DFT results

Compound, Space group, Case, Theory, Remark, Result
Au1 In1 Pd2 Sn2, -, "film, in (10-10) orientation,, slab thickness of about 12 Å, indexed in the ordered cell, Sn atoms nearest the surface replaced with Pb", hybrid DFT (HSE06), -, computed band-gap energy 0.0 eV
VWTaC3, P3m1, -, DFT (PBEsol), -, density of states within about 0.2 eV of the Fermi energy 0.483 states/eV per atom; G_VRH 210.8 GPa; E_Hill 526.1 GPa; C11 621.8 GPa; C12 184.6 GPa; C13 239.6 GPa
monoclinic Ge1 S1 Se1 Sn1, No. 11, "nanosheet, 2L", r2SCAN+rVV10, -, CBM depth below vacuum 3.9 eV
orthorhombic Ni1 P2, No. 58, "cobalt at the nickel position, 1 of 8 replaced", DFT (r2SCAN), -, substitutional energy -0.3 eV
monoclinic Hf2 Se10 V1 Zr2, No. 12, "nanosheet, 2L", rVV10, -, computed band-gap energy 0.0 eV
stannite Cu2CdGeSe4, I-42m, "Mn substituting for Cd, 1 in 4", DFT (PBEsol), -, cell spin magnetic moment 4.926 μB; maximum site-projected spin moment 4.145 μB
rhombohedral Ag1 Cu5 Ni1, No. 160, "(11-20)-oriented surface, 5.2 Å slab", r2SCAN+rVV10, doubtful: it includes the strain energy of another functional's geometry, surface energy γ 1.9 J/m²
Hf3GaN, Cmcm, "(110) surface, 9.5 Å film", HISS, -, density of states within about 0.2 eV of the Fermi energy 0.490 states/eV per atom
delafossite AgInO2, No. 166, -, DFT (r2SCAN), -, G_VRH 31.68 GPa; E_Hill 87.74 GPa; C11 181.8 GPa; C12 75.59 GPa; C13 86.71 GPa; C33 324.5 GPa
NiTeO4, Imma, "neutral Ni vacancy, 24-atom cell", DFT (r2SCAN), not the ground state, mean outward relaxation of the nearest neighbours around the defect 0.186 Å; greatest distance moved by any host atom 0.315 Å
HfTaNb, I4mm, "(100) surface, 6.7 Å film", HISS, -, density of states within about 0.2 eV of the Fermi energy 0.889 states/eV per atom
monoclinic Al2 Ga1 N5 Sc2, No. 12, -, DFT (LDA), doubtful: it includes the strain energy of another functional's geometry, formation energy from the elements -1.8 eV/atom